Simulation summary

Crystal	System	Method	Remark	Result
reaction Ru(Me-amd)2(CO)2* + O* → Ru(CH3NC(CH3)NCH2)(Me-amd)(CO)2* + OH* on Ru(10-15) precovered with 5.9 O per nm²	1.69 nm² cell, Me-amd: N,N'-dimethylacetamidinate	rev-vdW-DF2	this method missed its lab check on clean surfaces' barriers; the layer rearranges into a higher form than its reference, and a lower one may exist; the search may have missed a lower arrangement of the layer	activation barrier from reactants adsorbed at infinite separation 1.78 eV
the reaction H2O* + Cl* → HCl* + OH* on Ir(111) precovered with 7.8 Cl per nm²	1.03 nm² cell	RPBE//rev-vdW-DF2	the layer rearranges into a higher form than its reference, and a lower one may exist; the barrier may be too high, as the path starts above the reactants' lowest state; the search may have missed a lower arrangement of the layer	activation barrier from reactants adsorbed at infinite separation 0.92 eV; activation energy of the reverse reaction from the separately adsorbed products 0.29 eV